## tetragonal Pa₂InSb₃ [No. 115]
r²SCAN+rVV10 results
resistivity times mean free path along worst axis: 61.6 ×10⁻¹⁶ Ω m²

## orthorhombic La₂Ni₂In [No. 55]
DFT-r2SCAN results
resistivity times mean free path along worst axis: 34.8 ×10⁻¹⁶ Ω m²

## monoclinic CaPtInGa [No. 12]
DFT-r2SCAN results
resistivity times mean free path along worst axis: 20.7 ×10⁻¹⁶ Ω m²

## SrPt3In3 [Pmmn]
DFT-r2SCAN results
resistivity times mean free path along worst axis: 27.7 ×10⁻¹⁶ Ω m²

## orthorhombic Rh₅GaSn₂ [No. 55]
DFT-r2SCAN results
resistivity times mean free path along worst axis: 26.2 ×10⁻¹⁶ Ω m²

## orthorhombic Y₃SbS [No. 62]
r²SCAN+rVV10 results
resistivity times mean free path along worst axis: 106 ×10⁻¹⁶ Ω m²
spin polarisation of current: 25 %

## Au2GeSb [Pmmn]
DFT-r2SCAN results
resistivity times mean free path along worst axis: 11.4 ×10⁻¹⁶ Ω m²

## rhombohedral Mg₂Pd₄InSn [No. 166]
DFT-r2SCAN results
resistivity times mean free path along worst axis: 14.3 ×10⁻¹⁶ Ω m²